Computed values

At the HSE06 level, the S–Sb complex (S_{Si}–Sb_{Si}) in Si (charge 0, spin 1/2, about C3v symmetry, nucleus: Si with 4 Si at 2.35 to 2.36 Å, 3.86 Å from the atom with the most spin, mean of 3 alike) (remark: the cell is far too small for this state; the isotropic part lacks core polarization) shows a ²⁹Si isotropic hf coupling (Axx + Ayy + Azz)/3 of -18.9 MHz and a b(²⁹Si) (A∥ = a + 2b) of -0.74 MHz.

At the ωB97X-D3(BJ) level, gaseous CuCl(NMe3)⁻ (doublet, in loosely held pieces, anion of: chloro(trimethylamine)copper) (remark: the ion is at best metastable) shows a zero point energy (ZPE) of 3.329 eV.

At the r2SCAN + one-dimensional multiphonon theory with HSE06 coupling level, Cl on O's site in Cu2O [Pn-3m] (net spin 1 μB at charge 0 and 0 μB at charge -1, in a metastable form at charge 0) (remark: it has rearranged away from the named sites; one charge is never the lowest (negative U); from an extrapolated curve; other routes probably dominate; such values missed their lab check badly, and real capture can be far faster) shows a direct non-radiative multiphonon capture cross-section for holes at 300 K, defect initially in charge state -1 of 7.1e-15 cm².

At the r2SCAN with HSE06 band edges level, Pt on Ba's site in rhombohedral BaTiO3 [R3m] (in the growth that favours it most, with chemical potentials relative to the elements of 0 eV for Pt and -5.79 eV for Ba) (remark: not converged with the cell's size; not checked against measurements) shows a formation energy in the +3 charge state with the Fermi level at the valence band maximum of -1.35 eV.

At the rev-vdW-DF2 level, Ni(CH2CHCH2)Cp adsorbed on Si-terminated NiSi2(111) precovered with 15.6 Ni per nm² (1.15 nm² surface supercell) shows a shortest Ni(adsorbate)–Ni(surface) bond length of 2.32 Å, a smallest bond length between Ni of the adsorbate and Si of the surface of 2.39 Å, a smallest bond length between C of the adsorbate and Ni of the surface of 2.04 Å, a smallest bond length between H of the adsorbate and Ni of the surface of 1.83 Å, a d_max(C-C) within the adsorbate of 1.49 Å and a length of the longest Ni-C bond within the adsorbed species of 2.25 Å.

At the r2SCAN+rVV10 level, an O atom (in a molecule with no bond to the surface; bonded to C; one of 6 alike) of intact adsorbed W(CO)6 on a-Al2O3 (7.2 OH/nm²) (adsorbed at a surface density of 0.90 × 10¹⁴ per cm²) (remark: one small patch, and a learned potential made the glass; the surface is metastable, as it has a lower form; a bond of the surface opens) shows a length of the O–C bond of 1.14 Å and a vertical position with respect to the top non-H surface atom prior to adsorption of 1.6 Å.

In experiments on Pt (Fm-3m), the mean surface energy is 2.28 J/m² (polycrystal). At the RPBE on rescaled PBEsol geometries level, a (132)-oriented surface of Pt [No. 225] (unreconstructed (111) vicinal) (remark: not checked against measurements) shows a γ_surf of 1.53 J/m².

According to RPBE//rev-vdW-DF2, HCHO* → CH2* + O* on Ru(0001) with 1.3 2,4-dimethylpentadienyl ligands per nm² preadsorbed (1.59 nm² cell, dmpd: 2,4-dimethylpentadienyl) (remark: the clean surface's cell may differ in width) has a transition-state energy relative to that on the clean surface, both referenced to the gas phase of 0.21 eV.

According to r2SCAN+rVV10//rev-vdW-DF2, the reaction SiH3CH3* → CH3* + SiH3* on Si-terminated PtSi(011) (axes b < a < c) precovered with 3.8 CH3 per nm² (1.58 nm² surface supercell) (remark: the same calculation in rev-vdW-DF2 missed its lab check on clean surfaces' barriers) has a forward activation barrier from the adsorbed reactant of 1.24 eV, a reverse barrier height, Eb,rev, from products at infinite separation on the surface of 2.76 eV and a transition-state level on the energy profile, with the gas-phase reactant as zero of 0.90 eV.

At the r2SCAN ΔSCF on r2SCAN+rVV10 geometries level, a Cl atom (in Cl2HSi; bonded to Si; Cl-Si 2.11 Å) of reacted SiHCl3 (split into Cl2HSi (on O) and Cl (on In)) on bare (111) slab of bixbyite-phase In2O3 (adsorbed at a surface density of 0.56 × 10¹⁴ per cm²) (remark: not checked against measurements; other products may be lower) shows a Cl 2p3/2 binding energy minus that of Cl bonded to Si in gaseous SiHCl3 of -0.83 eV, an initial-state contribution to the chlorine 2p3/2 chemical shift from chlorine bonded to silicon in SiHCl3 vapour of 0.58 eV and a final-state contribution to the Cl 2p3/2 core-level shift relative to Cl bonded to Si in gas-phase SiHCl3 of -1.41 eV.

At the HSE06 level, H_i near the Al2O3/Al0.25Ga0.75N(0001) interface (2.4 Å into the Al0.25Ga0.75N from interface 2, the N face, (000-1), of Al0.25Ga0.75N against Al2O3, bonded to 1 N at charge +1, bonded to 2 Al + 1 Ga at charge -1) (remark: one site in one model) shows a total spin magnetisation in charge state -1 of 0.00 Bohr magnetons, a nearest-neighbor distance of the H atom, to Al, charge state -1 of 1.758 Å and an IAO charge of the H atom, charge state -1 of -0.28 e.

According to LAK on r2SCAN geometries, an O atom (bonded to 2 In and 2 Zn; 3.63 Å from the defect) at an O vacancy (charge +2; the missing O was bonded to 3 In and 1 Zn; nearest metals In at 2.0 Å, Zn at 2.3 Å, In at 2.4 Å, In at 2.7 Å and In at 3.5 Å) in In-Zn-O in the amorphous phase (In:Zn at. ratio 1:3) (remark: such values missed their lab check; a learned potential made the glass; includes a lasting rearrangement of the glass) has a ¹⁷O quadrupolar coupling constant C_Q of 1.30 MHz.

According to RPBE at r2SCAN's lattice, the N–Sc complex (N_{O}–Sc_{Hf}) in ferroelectric orthorhombic HfO2 (defect charge +2, O site with CN = 3, C1 point symmetry) has an average distance between the defect N atom and 2 neighboring O atoms of 1.475 Å.

At the rev-vdW-DF2 level, CH3Br on W(110) shows a smallest bond length between Br of the adsorbate and W of the surface of 2.70 Å, a length of the longest C-H bond within the adsorbed species of 1.10 Å and a C–Br bond length in the adsorbate of 2.07 Å.

According to one-shot HSE06 on r2SCAN+rVV10 orbitals and geometries, a free-standing (101) film of 6 cation layers cut from anatase (I41/amd) TiO2 (2×1 cell, bare, doped with 1 Ca for Ti and 1 O vacancy per 39 Å² cell, dopants in the outermost cation layer) (remark: not checked against measurements; the k-mesh can miss a band edge) has an ionization energy (IE) on the side nearer the dopant atoms of 6.86 eV and an ionisation potential of the surface furthest from the dopants of 8.36 eV.

At the DD-RSH-CAM level, a Sn atom occupying a Zn lattice site (Sn_{Zn}) in zinc blende ZnS (remark: a charge may not be stable) shows an emission FWHM at 300 K for hole capture in charge state +1 of 0.49 eV.